DFT results

Calculations on holes in spinel MgGa2O4 (space group Fd-3m) with r2SCAN+SOC yield a thermoelectric power at 300 K and a carrier density of 1e+18 cm⁻³ of 807 μV/K, a thermoelectric power at 300 K and a carrier density of 1e+19 cm⁻³ of 609 μV/K, a thermoelectric power at 300 K and a carrier density of 1e+20 cm⁻³ of 414 μV/K and a thermoelectric power at 300 K and a carrier density of 1e+21 cm⁻³ of 240 μV/K.
Calculations on electrons in CrP2 (space group #12) with r2SCAN+SOC (remark: The undoped crystal's own electrons and holes change the coefficient by 10 μV/K or more up to 10²¹ per cm³ at 300 K, up to 10²¹ at 600 K and up to 10²¹ at 900 K, and the second set's often at heavier doping and lower temperature too. Those values, of which some even have their sign reversed, hang on the overlap, and on giving electrons and holes the same relaxation time. r2SCAN can close a real gap. HSE06 gives these bands no gap) yield a thermoelectric power at 300 K and a carrier density of 1e+18 cm⁻³ of 11 μV/K, a thermoelectric power at 300 K and a carrier density of 1e+19 cm⁻³ of 11 μV/K, a thermoelectric power at 300 K and a carrier density of 1e+20 cm⁻³ of 11 μV/K and a thermoelectric power at 300 K and a carrier density of 1e+21 cm⁻³ of 12 μV/K.
Calculations on holes in Cd2Ge2As3P (space group C2) with HSE06+SOC yield a thermoelectric power at 300 K and a carrier density of 1e+18 cm⁻³ of 336 μV/K, a thermoelectric power at 300 K and a carrier density of 1e+19 cm⁻³ of 176 μV/K, a thermoelectric power at 300 K and a carrier density of 1e+20 cm⁻³ of 91 μV/K and a thermoelectric power at 300 K and a carrier density of 1e+21 cm⁻³ of 39 μV/K.
Calculations on holes in LaGaO3 (space group #74) with r2SCAN+SOC yield a thermoelectric power at 300 K and a carrier density of 1e+18 cm⁻³ of 740 μV/K, a thermoelectric power at 300 K and a carrier density of 1e+19 cm⁻³ of 542 μV/K, a thermoelectric power at 300 K and a carrier density of 1e+20 cm⁻³ of 348 μV/K and a thermoelectric power at 300 K and a carrier density of 1e+21 cm⁻³ of 175 μV/K.
With HSE06+SOC, we obtain for electrons in Cu2MgSiTe4 (space group I-42m) a thermoelectric power at 300 K and a carrier density of 1e+18 cm⁻³ of -423 μV/K, a thermoelectric power at 300 K and a carrier density of 1e+19 cm⁻³ of -232 μV/K, a thermoelectric power at 300 K and a carrier density of 1e+20 cm⁻³ of -90 μV/K and a thermoelectric power at 300 K and a carrier density of 1e+21 cm⁻³ of -45 μV/K.
Calculations on electrons in BaH2TeO2F4 (space group #31) with r2SCAN+SOC (remark: The electrons are so heavy that they may hop rather than move in bands, which the calculation assumes) yield a thermoelectric power at 300 K and a carrier density of 1e+18 cm⁻³ of -762 μV/K, a thermoelectric power at 300 K and a carrier density of 1e+19 cm⁻³ of -564 μV/K, a thermoelectric power at 300 K and a carrier density of 1e+20 cm⁻³ of -366 μV/K and a thermoelectric power at 300 K and a carrier density of 1e+21 cm⁻³ of -168 μV/K.
With HSE06+SOC, we obtain for electrons in Ba2SnOF6 (space group #9) a thermoelectric power at 300 K and a carrier density of 1e+18 cm⁻³ of -441 μV/K, a thermoelectric power at 300 K and a carrier density of 1e+19 cm⁻³ of -247 μV/K, a thermoelectric power at 300 K and a carrier density of 1e+20 cm⁻³ of -89 μV/K and a thermoelectric power at 300 K and a carrier density of 1e+21 cm⁻³ of -23 μV/K.
With DFT-HSE06, we obtain for holes in DyOF (space group R-3m) a thermoelectric power at 300 K and a carrier density of 1e+18 cm⁻³ of 718 μV/K, a thermoelectric power at 300 K and a carrier density of 1e+19 cm⁻³ of 520 μV/K, a thermoelectric power at 300 K and a carrier density of 1e+20 cm⁻³ of 321 μV/K and a thermoelectric power at 300 K and a carrier density of 1e+21 cm⁻³ of 127 μV/K.